rev-vdW-DF2 gives the splitting of surface-bound CH3CH(CH3)OH into surface-bound CH3C(CH3)OH and one hydrogen adatom on rhodium (111) precovered with methylcyclopentadienyl at an areal density of 1.9 nm⁻² (lateral cell area: 1.57 nm²) (remark: this method missed its lab check on clean surfaces' barriers; it binds differently on the clean surface; the clean surface's cell may differ in width) a transition-state destabilisation relative to the clean surface, both energies referenced to the gas (positive = less stable) of 0.13 eV.
optB88-vdW//rev-vdW-DF2 predicts that H abstraction from HCOOH* forming HCOO* and H* on Ru(10-15) functionalized with 1.8 acac per nm² (1.69 nm² cell, acac: acetylacetonate) (remark: the same calculation in rev-vdW-DF2 missed its lab check on clean surfaces' barriers; the barrier may be far too high, as the path may not begin at the reactant's lowest pose; the clean surface's value is doubtful; the clean surface's cell may differ in width) has a transition-state destabilisation relative to the clean surface, both energies referenced to the gas (positive = less stable) of -0.18 eV.
RPBE//rev-vdW-DF2 gives the reaction MoO2(acac)2* → MoO(acac)2* + O* on Mo(110) precovered with 9.1 CO per nm² (1.75 nm² cell, acac: acetylacetonate) (remark: the barrier may be too high, as the path starts above the reactants' lowest state; it binds differently on the clean surface) a transition-state destabilisation relative to the clean surface, both energies referenced to the gas (positive = less stable) of 3.97 eV.
RPBE//rev-vdW-DF2 predicts that the reaction Ir(MeCp)(cod)* + O* → Ir(cyclo[CCH2CH2CHCHCH2CH2CH])(MeCp)* + OH* on Ir(111) precovered with 5.0 O per nm² (1.61 nm² cell, cod: 1,5-cyclooctadiene) (remark: the clean surface's cell may differ in width) has a transition-state destabilisation relative to the clean surface, both energies referenced to the gas (positive = less stable) of 0.39 eV.